Simulation summary

Ru2CoNiSi8 in C2/m | AM05 (remark: doubtful: it includes the strain energy of another functional's geometry) | ΔE_f: -0.47 eV atom⁻¹
disilicon dinitride oxide, (110) surface slab, about 9 Å thick, with As for the outermost N | PW91 | calculated band-gap energy: 0.87 eV
TiGe2O6 in C2, (001) slab, 11.6 Å film | PBEsol+U (remark: doubtful: it includes the strain energy of another functional's geometry) | surface energy per unit area: 0.66 J/m²
Na2TaNbO6 in R3 | GGA-PBEsol | cell volume per atom: 11.9 Å3/atom
TaWS2Se2 in P-6m2, Sb substituting for Se, 1 in 8 | r2SCAN+D3(BJ) (remark: doubtful) | density of electronic states g(E) within roughly 0.4 eV on either side of the Fermi level: 0.447 states/eV per atom
CoCu2 in I4/mmm, (110) slab, 6.9 Å film | GGA-PBEsol | magnetic moment: 0.57 Bohr magnetons per atom
ScGaAl2N4 in P4mm | GGA-PBE | cell volume per atom: 9.7 Å3/atom
Sn6SiGe3 in Pm | optB88-vdW (remark: doubtful: it includes the strain energy of another functional's geometry) | ΔE_mix vs. Cm Sn3Ge2 and Cm Sn3Si2: 1.798 meV per atom
IrPd in P4/mmm | revTPSS | ρλ along the c-axis: 4.859 10⁻¹⁶ Ω m²
hafnium germanate in P2/c | GGA-PBEsol | crystallographic density D_x: 7.205 g/cm³ | average nearest-neighbour interatomic distance: 1.913 Å | a-axis length: 5.412 Å | b: 5.432 Å | lattice constant c: 5.621 Å | cell angle beta (conventional cell): 118.5 degrees
Li2AgCd in F-43m, (110) slab, 4.6 Å film | GGA-PBE (remark: doubtful: it includes the strain energy of another functional's geometry) | surface energy per unit area: 0.67 J/m²
AgPd2AuSn2 in P-3m1, (10-10) slab, 16.1 Å film | DFT-LDA (remark: doubtful: the cells may differ in a second way, such as a distortion that only some of them made, so their differences needn't come from the stated change) | workfunction: 4.71 eV
CuCoAl2 in P4/mmm | GGA-PBE | density of electronic states g(E) within roughly 0.2 eV on either side of the Fermi level: 0.464 states/eV per atom | average band velocity magnitude at E_F: 4.491 10⁵ m/s
Na3AgSb4Se7S in Cm | r2SCAN+D3(BJ) (remark: doubtful: it includes the strain energy of another functional's geometry) | ΔE_f: -0.61 eV atom⁻¹
cubic potassium tantalum oxide, neutral vacant Ta site, 40-atom cell | revPBE (remark: doubtful: the moment doesn't fit the electron count, so bands are partly filled on this k-mesh) | calculated width of the largest electronic gap close to E_F: 1.722 eV | calculated energy gap between occupied and unoccupied states: 0.000 eV; vs measured: undoped KTaO3 (perovskite, Pm-3m): band gap = 3.5 eV
molybdenum mononitride in P6_3/mmc, (10-10) slab, 9.9 Å film | GGA-PBE | average nearest-neighbour interatomic distance: 2.128 Å | separation of the film's two opposite outermost atomic planes: 8.816 Å | minimum interatomic distance: 2.093 Å
LaYNb2O8 in C2 | HSE06@PBE | calculated width of the largest electronic gap close to E_F: 5.715 eV | calculated energy gap between occupied and unoccupied states: 5.715 eV
YSc2In2N5 in Cm | PBE0 | calculated width of the largest electronic gap close to E_F: 3.033 eV | calculated energy gap between occupied and unoccupied states: 3.033 eV
AISe in P3m1 | GGA-PBEsol (remark: doubtful) | average band velocity magnitude at E_F: 2.521 10⁵ m/s
PtPdSi in P-62m, (10-10) slab, 5.6 Å film | GGA-PBE | surface energy per unit area: 1.56 J/m²
GeSiO4 in P21/c, neutral Si vacancy, 36-atom cell, from the pure elements | GGA-PBEsol | E_f: 14.64 eV
Hf4AgZnAl4Ga2 in P-1 | GGA-PBE | ΔE_f: -0.38 eV atom⁻¹
RbAu in Pm-3m, (110) surface, 8.9 Å film | PW91 (remark: doubtful: it includes the strain energy of another functional's geometry) | surface energy per unit area: 0.15 J/m²
ordered Mg0.5Zn0.5O in R-3m, (10-10) slab, 3.5 Å film | r²SCAN | surface energy per unit area: 1.75 J/m²
Cu3AgBr4 in P-43m | PET-MAD-S 1.6 (machine-learned potential) | transverse elastic wave velocity in the polycrystal: 1.105 km s⁻¹ | Θ_D (elastic): 129.2 K
thallium lead triiodide in Cmcm, Se at the I position (site 1 of 2), 8.33% Se | GGA-PBEsol (remark: doubtful) | net spin magnetisation per cell: 0.245 Bohr magnetons | largest atomic spin magnetic moment: 0.057 Bohr magnetons
CoNi3Si2 in P2_1/m | GGA-PBEsol | density of electronic states g(E) within roughly 0.4 eV on either side of the Fermi level: 0.507 states/eV per atom
Cd3Hg3S3Te2Se in P31m | GGA-PBE | ΔE_f: -0.36 eV atom⁻¹
Zr2CoNi3Si4 in C222 | DFT-LDA | magnetic moment: 0.08 Bohr magnetons per atom
Hg2ZnTe3 in Imm2, (010) slab, 6.9 Å film | HSEsol | calculated band-gap energy: 1.67 eV
FeB-type HfSi in Pnma, (010) surface, 7.6 Å film | DFT-LDA (remark: doubtful: it includes the strain energy of another functional's geometry) | surface energy per unit area: 2.16 J/m²
filled skutterudite LaFe4Sb12, Ru at the Fe position, 12.5% Ru | GGA-PBEsol | net spin magnetisation per cell: 1.577 Bohr magnetons | largest atomic spin magnetic moment: 0.317 Bohr magnetons